Computed values

Compound  Case  Method  Remark  Quadrupole coupling C_Q of ¹¹⁵In [MHz]  Field-gradient asymmetry η
underdense amorphous InGaZnO4 of density 5.53 g/cm³  In atom (bonded to 5 O; to 6 O without the defect; 2.58 Å from the defect) at an O vacancy holding one H (charge -1; as H on metal; the missing O was bonded to 3 In and 1 Ga; nearest metals Ga at 1.9 Å, In at 2.6 Å, In at 2.7 Å, In at 3.1 Å and Ga at 3.2 Å)  DFT (r2SCAN)  such values missed their lab check, which had only other elements; a learned potential made the glass; metals trap two of the electrons, and in HSE06 such forms are almost never as stable as charge +1; includes a lasting rearrangement of the glass  239  0.53